Computed values

1. indium(III) phosphide, Cd–Si defect pair (Cd_In–Si_In), charge 0, Cs symmetry, local vibrational mode: the 8th highest of 8 found about its light atoms, in a phonon gap: r2SCAN meta-GGA (remark: further local modes may be missing) fraction of the mode's kinetic energy localized on the defect's Si atom 0.24, fraction of the mode's kinetic energy on a P atom 2.28 Å from the defect's Si atom 0.19, fraction of the mode's kinetic energy on a P atom 2.31 Å from the defect's Si atom 0.18, fraction of the mode's kinetic energy on a nearby In atom 0.07, fraction of the mode's kinetic energy on a nearby Cd atom 0.04, mode KE fraction on one P at 2.32 Å from defect Si (higher of 2 values) 0.03